{"compound": "amorphous HfO2 with 6.7 OH per nm², carrying the product of O-H* + MoCp2H2 → O-MoH(C5H5)2* + H2", "system": "reaction MoH(C5H5)2* + H2 → MoH2(C5H5)* + CpH, 1.19 nm² cell", "method": "HSE06-D3(BJ)//r²SCAN+rVV10", "remark": "not checked against measurements; one patch of a glass that a learned potential made; the reference surface relaxed to a lower form", "E(adsorbed products) − E(separated reactants) [eV]": 0.42, "reaction energy from the separated reactants to the separated products [eV]": 1.40, "reaction energy from the separated reactants to the separated products, with the surface annealed [eV]": 0.81, "energy required to desorb the gaseous product [eV]": 0.99}